DFT results

With DFT-r2SCAN, we obtain for the 193Ir Mössbauer spectrum of Sc₆Ir₇Al₁₆ [Fm-3m, no. 225] a mean isomer shift against Ir metal of 0.71 mm/s.
Calculations on FeNi₂InN [P4/mmm, no. 123] with DFT-r2SCAN yield a shear modulus of 81.1 GPa, a Young's modulus of 212 GPa, a Poisson ratio of 0.31, a density of 8.70 g/cm³, a hydrostatic bulk modulus of 186 GPa and a universal anisotropy index of 0.13.
Calculations on Ti7Nb3 [Immm] with DFT-r2SCAN yield an electrons per atom (filled shells, Ti 3d) of 2.8, a band centre from the Fermi level (filled shells, Ti 3d) of -1.42 eV, an electrons per atom (filled shells, Nb 4d) of 4.6 and a band centre from the Fermi level (filled shells, Nb 4d) of -1.71 eV.
Calculations on TiTaMn4 [F-43m] with DFT-r2SCAN yield a states at the Fermi level of 0.88 per eV per atom.